DFT results

Calculations on Zn₂Hg₅Se₇ [I-4m2] with r2SCAN (remark: without LO-TO splitting) yield an ω_max(Γ) of 204 cm-1.
Calculations on Ga2Al2P3As [Pmm2] with PBEsol yield a formation enthalpy of -0.45 eV per atom.